DFT (PBEsol) gives one Ru adatom on 0.25 ML N/Cu(111) (remark: the same calculation in r2SCAN+rVV10 missed its lab check on metal adatoms; the adatom is metastable, as it's lower once it enters or rearranges the surface; the added element's arrangement is assumed) a ΔE_ads from the free atom (negative = exothermic) of -7.917 eV.
DFT (PBEsol) predicts that a single Co adatom on one pseudomorphic layer of Pt grown on Ru(0001) (remark: the same calculation in r2SCAN+rVV10 missed its lab check on metal adatoms; the added element's arrangement is assumed) has a ΔE_ads from the free atom (negative = exothermic) of -3.806 eV.